Simulation summary

Q: What does HSE06 on r2SCAN+rVV10 geometries give for 2H-phase WS2 (P63/mmc) with 6.25% substitution of Cl for S (dopant density 2.3×10²¹ cm⁻³) (layered bulk crystal, periodic neutral dopants, pristine r2SCAN+rVV10 cell, no SOC) (remark: not checked against measurements)?
A: The shift on doping of the fourth-lowest level into which the conduction band edge splits is 0.073 eV and the spectral weight of the fourth-lowest level into which the conduction band edge splits is 8 %.

Q: What does LAK on r2SCAN geometries give for Al-doped 4H-SiC (P6₃mc, 3.0×10²¹ cm⁻³, 6.25% of C sites substituted) (neutral impurity under periodic boundary conditions, hexagonal-layer site surrounded by 4 Si, site-symmetry group 3m, cell held at the undoped r2SCAN lattice, without spin-orbit coupling) (remark: not checked against measurements; another form is close in energy, and other methods may prefer it; the conduction band edge is ill-defined)?
A: The shift on doping of the fourth-lowest level into which the conduction band edge splits (minority spin) is -0.092 eV, the spectral weight of the fourth-lowest level into which the conduction band edge splits (minority spin) is 11 %, the shift on doping of the fifth-lowest level into which the conduction band edge splits (minority spin) is 0.215 eV, the spectral weight of the fifth-lowest level into which the conduction band edge splits (minority spin) is 11 %, the shift on doping of the sixth-lowest level into which the conduction band edge splits (minority spin) is 0.351 eV and the spectral weight of the sixth-lowest level into which the conduction band edge splits (minority spin) is 32 %.

Q: What does TASK on r2SCAN geometries give for As-doped 4H-SiC (P6₃mc, 3.0×10²¹ cm⁻³, 6.25% of C sites substituted) (neutral impurity under periodic boundary conditions, hexagonal-layer site surrounded by 4 Si, site-symmetry group 3m, cell held at the undoped r2SCAN lattice, without spin-orbit coupling) (remark: not checked against measurements; another form is close in energy, and other methods may prefer it; its carriers are neither clearly free nor bound; the conduction band edge is ill-defined)?
A: The shift on doping of the fourth-lowest level into which the conduction band edge splits is 0.332 eV and the spectral weight of the fourth-lowest level into which the conduction band edge splits is 14 %.

Q: What does LAK on r2SCAN geometries give for hexagonal SiC (4H, P6₃mc) containing 7.6×10²⁰ Ge atoms/cm³ in place of 1.56% of the C atoms (neutral dopant in a periodic supercell, quasi-cubic site with 4 Si neighbors, undoped r2SCAN lattice parameters, 3m site symmetry, without SOC) (remark: not checked against measurements; another form is close in energy, and other methods may prefer it)?
A: The shift on doping of the fourth-lowest level into which the conduction band edge splits is 0.199 eV and the spectral weight of the fourth-lowest level into which the conduction band edge splits is 8 %.